| crystal | space group | case | functional | result |
|---|---|---|---|---|
| ReC₂ | P6₃/mmc, no. 194 | using the ReB₂ cell parameters | GGA-PBEsol | density of states within about 0.2 eV of the Fermi energy 0.591 states/eV per atom |
| Mo₂CSi | Pmm2, no. 25 | - | GGA-PBE | density of states within about 0.2 eV of the Fermi energy 0.507 states/eV per atom; Fermi velocity averaged over the Fermi surface 3.880 10⁵ m/s |